According to r2SCAN+rVV10, the ligand transfer F* + AlCl(CH3)2 → CH3* + AlFCl(CH3), which hands CH3 to a top Ga atom (originally bonded to 3 F and 2 O) on fluorinated β-Ga2O3(010), with 11.6 F per nm² (1.37 nm² cell) (remark: the surface is metastable, as it has a lower form) has a r(C–Ga) for the newly formed bond, product of 1.92 angstrom.